DFT-LDA gives Ag₂AuSr (R3m, no. 160) a V/N of 23.0 Å³/atom.
r2SCAN-L gives a Sb_Ta center (site 1 of 2) in IrTa (Pmma, no. 51) (1 in 12) an electronic density of states near the Fermi level (within about 0.4 eV) of 0.732 states/eV per atom.